Computed values

Task: estimate the the study of adsorption in HSE06+D4 (starting from r²SCAN+rVV10's structures) result for Al2SbP(102) surface [No. 122].
Answer: adsorption energy of oxygen from HSE06 with the D4 dispersion correction 0.08 eV, adsorption energy of sulfur from HSE06 with the D4 dispersion correction -0.62 eV and E_ads(O) − E_ads(S) (HSE06+D4) 0.697 eV

Task: estimate the r²SCAN+rVV10 result for GaMgTb [No. 189].
Answer: modulus of elasticity in shear 54 GPa and Young's modulus of elasticity 127 GPa